{"compound": "Al2O3(0001) (α phase, bare surface)", "system": "etch step (*F)2(*O)3AlF → the surface without it + AlF3(g) (AlF3 leaving; once the site has reacted with 3 HF), 1.37 nm² cell", "method": "ωB97M-V//r2SCAN+rVV10", "remark": "not checked against measurements; other bonds change too", "reaction energy (to the separated products) [eV]": 5.97, "desorption energy of the gaseous product [eV]": 4.68}
{"compound": "a-Si3N4 slab terminated by NH2 (4.3 nm⁻²) and NH (4.3 nm⁻²)", "system": "reaction pyrrole → NC4H4* + H* (by N-H scission, opening one of the surface's Si-N bonds), 1.16 nm² cell", "method": "HSE06-D3(BJ)//r2SCAN+rVV10", "remark": "r2SCAN+rVV10 missed its lab check on barriers; a lower path may exist; its edge-sharing tetrahedra may be unusually reactive; one patch of a glass that a learned potential made; the slab has a lower form", "activation barrier (from the adsorbed state) [eV]": 1.56, "transition-state energy (relative to the separated reactants) [eV]": 0.70}